Compound	Functional	Remark	Result
single Al atom on free-standing ML 1H-WSe2 with a pair of nearest-neighbour vacant Se columns	rev-vdW-DF2 on r²SCAN+rVV10 geometries	not checked against measurements; leaving the opening costs more	energy barrier for passing through the monolayer from the landing site 0.61 eV; barrier to cross the sheet from its most stable binding site 0.67 eV
reaction cyclo[CH(Si)CHCHCHCH]* → (Cp)* + Si* on Si-terminated TaSi2(10-12)	harmonic transition-state theory on rev-vdW-DF2	this method missed its lab check on barriers	base-10 logarithm of the forward reaction rate constant in s⁻¹ at 200 °C 3.2; base-10 logarithm of the forward reaction rate constant in s⁻¹ at 300 °C 5.1; base-10 logarithm of the forward reaction rate constant in s⁻¹ at 400 °C 6.5; log10 of the reverse rate constant in s⁻¹ at 300 °C, per site at unit coverages 7.1